Task: estimate the LAK on r2SCAN geometries result for an In atom (bonded to 5 O at 2.05 to 2.22 Å) in a-InGaZnO₄ (cooling rate 3 K/ps) (quenched structure 7, no defects) (remark: such values missed their lab check, which had only other elements; a learned potential made the glass).
Answer: ¹¹⁵In quadrupolar coupling constant C_Q 103 MHz

Q: What does LAK on r2SCAN geometries give for an In atom (bonded to 4 O; to 5 O without the defect; 3.63 Å from the defect) at an O vacancy holding one H (charge +1; as H on metal; the missing O was bonded to 4 In; nearest metals In at 2.1 Å, In at 2.2 Å, In at 2.3 Å, In at 2.6 Å and In at 3.5 Å) in amorphous InGaZnO_x (In/Ga/Zn molar ratio 10/1/1) (remark: such values missed their lab check, which had only other elements; a learned potential made the glass)?
A: The ¹¹⁵In quadrupolar coupling constant C_Q is -291 MHz.

Task: estimate the r2SCAN with semicore states result for an In atom (bonded to 6 O at 2.14 to 2.28 Å) in amorphous In-Ga-Zn oxide (In:Ga:Zn = 4:1:1) (defect-free, quenched sample 2) (remark: such values missed their lab check, which had only other elements; a learned potential made the glass).
Answer: ¹¹⁵In quadrupolar coupling constant C_Q -174 MHz

Q: What does LAK on r2SCAN geometries give for an In atom (bonded to 5 O and 1 H; to 6 O without the defect; 2.06 Å from the defect) at an O vacancy holding one H (charge +1; as H on metal; the missing O was bonded to 4 In; nearest metals In at 1.9 Å, In at 2.2 Å, In at 2.3 Å, In at 2.5 Å and In at 3.7 Å) in amorphous In2O3 (remark: such values missed their lab check, which had only other elements; a learned potential made the glass)?
A: The ¹¹⁵In quadrupolar coupling constant C_Q is 340 MHz.